{"compound": "AcNiC2", "space_group": "Amm2", "method": "r²SCAN", "V/N [A^3/atom]": 15.0}
{"compound": "Co2VIn", "space_group": "Fm-3m", "method": "r²SCAN", "net magnetic moment μ [μB/atom]": 0.50}
{"compound": "Ni3Ga4Si3", "space_group": "Im-3m", "method": "r²SCAN", "ΔHf [eV/atom]": -0.11}
{"compound": "Hf8InSi8Sb4Te4", "space_group": "Cmmm", "method": "r2SCAN+rVV10", "density ρ [g/cc]": 8.48, "E_compound − E_competing phases [meV per atom]": 44, "cohesive energy of the solid [eV/atom]": 5.28, "N(EF) [per eV per atom]": 0.21}
{"compound": "RhCuGa2", "space_group": "Cmme", "system": "(221) facet", "method": "r2SCAN+rVV10", "surface formation energy [J/m²]": 1.66}
{"compound": "CaLaSb2", "space_group": "R-3m", "method": "r²SCAN", "G [GPa]": 13, "E [GPa]": 36}
{"compound": "CdZnBe3S5", "space_group": "P1", "method": "r2SCAN+rVV10", "density ρ [g/cc]": 3.55, "E_compound − E_competing phases [meV per atom]": 35, "cohesive energy of the solid [eV/atom]": 4.06}
{"compound": "Ta2Co3Ge", "space_group": "P6_3/mmc", "method": "r²SCAN", "square root of the Fermi-surface average of v_F² [10⁵ m/s]": 1.56, "ωp,a [eV]": 2.20, "b-axis plasma energy ħω_p [eV]": 2.20, "ħω_p,c [eV]": 1.99}